Computed values

We ran scalar-relativistic CCSD(T) on a pair of neutral La and Re atoms in vacuum (classical trajectories on the repulsive branch of the lowest potential curve found, at the stated c.m. energy) (remark: not checked against measurements; less sure, as one determinant describes the pair poorly) and found that its σm at 300 eV is 3.71 Å².